PBEsol (partly with r2SCAN force constants) + T-matrix and Boltzmann transport predicts that Al on Zn's site in zinc-blende ZnSe (F-43m) (charge +1, no free-carrier scattering, 1e20 defects/cm³) (remark: the same calculation in r2SCAN missed its lab check on dopants that give free carriers; the defect's scattering is probably a little low) has a κ$_{L}$ reduction at 300 K of 9.6 % and a thermal resistivity increment ΔW (300 K) of 5.8 m K/kW.

HSE06 (partly with r2SCAN force constants) + T-matrix and Boltzmann transport gives a Ta-on-In substitution in InN (charge state +2, free-carrier scattering neglected, defect concentration 1 × 10²⁰ cm⁻³, directionally averaged) (remark: the same calculation in r2SCAN missed its lab check on dopants that give free carriers; the defect's scattering is probably a little low; from a small supercell, whose images affect the defect strongly) a κ$_{L}$ reduction at 300 K of 42 % and a thermal resistivity increment ΔW (300 K) of 5.6 m K/kW.

r2SCAN + T-matrix and Boltzmann transport predicts that an Ir-on-Si substitution in β-N$_{4}$Si$_{3}$ (charge state +1, free-carrier scattering neglected, defect concentration 1 × 10²⁰ cm⁻³, directionally averaged) (remark: this method missed its lab check on dopants that give free carriers; the defect's scattering is probably a little low; this method makes the pure crystal's conductivity far too high; a defect's relative effect may be much too large) has a κ$_{L}$ reduction at 300 K of 75 %.

r2SCAN + T-matrix and Boltzmann transport predicts that a W-on-Ga substitution in alpha-Ga$_{2}$O$_{3}$ (#167) (charge state +3, free-carrier scattering neglected, defect concentration 1 × 10²⁰ cm⁻³, directionally averaged) (remark: this method missed its lab check on dopants that give free carriers; the defect's scattering is probably a little low) has a κ$_{L}$ reduction at 300 K of 25 % and a thermal resistivity increment ΔW (300 K) of 20 m K/kW.

PBEsol (partly with r2SCAN force constants) + T-matrix and Boltzmann transport predicts that interstitial Zn in GaN (neutral defects, 1 × 10²⁰ cm⁻³, directionally averaged) (remark: the same calculation in r2SCAN missed its lab check) has a κ$_{L}$ reduction at 300 K of 58 % and a thermal resistivity increment ΔW (300 K) of 6.1 m K/kW.

r2SCAN + T-matrix and Boltzmann transport gives Co on Al's site in wurtzite AlN (P63mc) (charge +1, 5 unpaired electrons, no free-carrier scattering, 1e20 defects/cm³, averaged over directions) (remark: this method missed its lab check on dopants that give free carriers; the defect's scattering is probably a little low; leaves out scattering by the defect's spin or reorientation) a κ$_{L}$ reduction at 300 K of 45 % and a thermal resistivity increment ΔW (300 K) of 2.4 m K/kW.

r2SCAN + T-matrix and Boltzmann transport predicts that a Hf-on-Al substitution in α-Al$_{2}$O$_{3}$ (charge state -1, free-carrier scattering neglected, defect concentration 1 × 10²⁰ cm⁻³, directionally averaged) (remark: this method missed its lab check on dopants that give free carriers; the defect's scattering is probably a little low; may not be converged in the phonon mesh) has a κ$_{L}$ reduction at 300 K of 41 % and a thermal resistivity increment ΔW (300 K) of 17 m K/kW.

PBEsol (partly with r2SCAN force constants) + T-matrix and Boltzmann transport predicts that interstitial P in AsGa (-1 charge state, 1 × 10²⁰ defects per cm³, excluding phonon scattering by free carriers) (remark: the same calculation in r2SCAN missed its lab check on dopants that give free carriers; the defect's scattering is probably a little low; from a small supercell, whose images affect the defect strongly) has a κ$_{L}$ reduction at 300 K of 55 % and a thermal resistivity increment ΔW (300 K) of 35 m K/kW.

PBEsol (partly with r2SCAN force constants) + T-matrix and Boltzmann transport predicts that interstitial P in c-In$_{2}$O$_{3}$ (+5 charge state, 1 × 10²⁰ defects per cm³, excluding phonon scattering by free carriers) (remark: the same calculation in r2SCAN missed its lab check on dopants that give free carriers; the defect's scattering is probably a little low; rough, as an atom is too loosely held to be harmonic) has a κ$_{L}$ reduction at 300 K of 67 % and a thermal resistivity increment ΔW (300 K) of 160 m K/kW.

PBEsol (partly with r2SCAN force constants) + T-matrix and Boltzmann transport predicts that La on B's site in zinc-blende BP (F-43m) (charge +1, 1 unpaired electron, La relaxed off the site, no free-carrier scattering, 1e20 defects/cm³) (remark: the same calculation in r2SCAN missed its lab check on dopants that give free carriers; leaves out scattering by the defect's spin or reorientation; rough, as its electronic state depends on the k-points; sensitive to a small gap between the defect's levels) has a κ$_{L}$ reduction at 300 K of 82 % and a thermal resistivity increment ΔW (300 K) of 9.0 m K/kW.

HSE06 (partly with r2SCAN force constants) + T-matrix and Boltzmann transport gives interstitial Co in β-CSi (-1 charge state, 1 × 10²⁰ defects per cm³, excluding phonon scattering by free carriers) (remark: the same calculation in r2SCAN missed its lab check on dopants that give free carriers; the defect's scattering is probably a little low; may not be converged in the phonon mesh) a κ$_{L}$ reduction at 300 K of 56 % and a thermal resistivity increment ΔW (300 K) of 2.3 m K/kW.

r2SCAN + T-matrix and Boltzmann transport predicts that a Rh-on-Si substitution in zinc-blende Ge$_{0.5}$Si$_{0.5}$ (#216) (ordered cell, neutral defect with 1 unpaired spin, defect density 1e20 cm⁻³) (remark: this method missed its lab check; leaves out scattering by the defect's spin or reorientation; rough, as its electronic state depends on the k-points; the real, disordered material conducts heat much less well) has a κ$_{L}$ reduction at 300 K of 78 % and a thermal resistivity increment ΔW (300 K) of 28 m K/kW.

r2SCAN + T-matrix and Boltzmann transport gives a Mn-on-Hf substitution in monoclinic HfO$_{2}$ (defect conc. 1E20/cm3, q = -2, 5 unpaired e⁻, directional avg., excl. free-carrier scattering) (remark: this method missed its lab check on dopants that give free carriers; the defect's scattering is probably a little low; leaves out scattering by the defect's spin or reorientation; the host's anharmonic force constants fit less well than usual) a κ$_{L}$ reduction at 300 K of 12 % and a thermal resistivity increment ΔW (300 K) of 11 m K/kW.

r2SCAN + T-matrix and Boltzmann transport predicts that a Mo-on-Zn substitution in OZn (1×10²⁰ defects per cm³ in the +3 charge state, 1 unpaired spin each, without phonon-carrier scattering, isotropic average) (remark: this method missed its lab check on dopants that give free carriers; the defect's scattering is probably a little low; leaves out scattering by the defect's spin or reorientation) has a κ$_{L}$ reduction at 300 K of 54 % and a thermal resistivity increment ΔW (300 K) of 24 m K/kW.

HSE06 (partly with r2SCAN force constants) + T-matrix and Boltzmann transport predicts that a Be-on-Ga substitution in GaInO$_{4}$Zn (#160) (orientationally averaged, ordered configuration, 1×10²⁰ cm⁻³ defects in the +1 charge state, without scattering by free carriers) (remark: the same calculation in r2SCAN missed its lab check on dopants that give free carriers; the defect's scattering is probably a little low; the real, disordered material conducts heat much less well; probably a little high, from the phonon mesh) has a κ$_{L}$ reduction at 300 K of 25 % and a thermal resistivity increment ΔW (300 K) of 14 m K/kW.

PBEsol (partly with r2SCAN force constants) + T-matrix and Boltzmann transport gives interstitial Al in BN (#216) (+1 charge state, 1 × 10²⁰ defects per cm³, excluding phonon scattering by free carriers) (remark: the same calculation in r2SCAN missed its lab check on dopants that give free carriers; the defect's scattering is probably a little low; from a small supercell, whose images affect the defect strongly) a κ$_{L}$ reduction at 300 K of 75 % and a thermal resistivity increment ΔW (300 K) of 3.4 m K/kW.

r2SCAN + T-matrix and Boltzmann transport gives Zn on C's site in C (Fd-3m) (neutral, 2 unpaired electrons, 1e20 defects/cm³) (remark: this method missed its lab check; leaves out scattering by the defect's spin or reorientation; rough, as its spin state depends on the k-points) a κ$_{L}$ reduction at 300 K of 87 % and a thermal resistivity increment ΔW (300 K) of 2.8 m K/kW.

PBEsol (partly with r2SCAN force constants) + T-matrix and Boltzmann transport gives a Cl-on-P substitution in GaP (charge q = 0, with off-site relaxation of Cl, n$_{def}$ = 1×10²⁰ cm⁻³) (remark: the same calculation in r2SCAN missed its lab check; rough, as an atom is too loosely held to be harmonic) a κ$_{L}$ reduction at 300 K of 76 % and a thermal resistivity increment ΔW (300 K) of 34 m K/kW.

PBEsol (partly with r2SCAN force constants) + T-matrix and Boltzmann transport gives a H-on-As substitution in AsIn (neutral, off-site H, vacancy–interstitial-like, defect concentration 1×10²⁰ cm⁻³) (remark: the same calculation in r2SCAN missed its lab check; from a small supercell, whose images affect the defect strongly; the host's gap nearly or wholly closes in this functional; rough, as a distortion around the defect is nearly unstable) a κ$_{L}$ reduction at 300 K of 59 % and a thermal resistivity increment ΔW (300 K) of 70 m K/kW.

r2SCAN + T-matrix and Boltzmann transport gives a Se-on-O substitution in tetragonal rutile O$_{2}$Sn (neutral charge state, relaxed off-site Se, defect density 1e20 cm^-3, orientation-averaged) (remark: this method missed its lab check) a κ$_{L}$ reduction at 300 K of 32 % and a thermal resistivity increment ΔW (300 K) of 9.9 m K/kW.

r2SCAN + T-matrix and Boltzmann transport gives a C-on-In substitution in InP (off-centre C configuration, q = -1, n$_{def}$ = 1 × 10^20 cm^-3, phonon–electron scattering omitted) (remark: this method missed its lab check on dopants that give free carriers; the defect's scattering is probably a little low; rough, as its electronic state depends on the k-points) a κ$_{L}$ reduction at 300 K of 70 % and a thermal resistivity increment ΔW (300 K) of 36 m K/kW.